First-principles data

1. kesterite Cu2ZnSnSe4 in I-4, element: Cu: r2SCAN, initial state alone mean initial-state estimate of the Cu 2p3/2 binding energy 931.39 eV, range of the initial-state estimates of Cu 2p3/2 over the sites 0.01 eV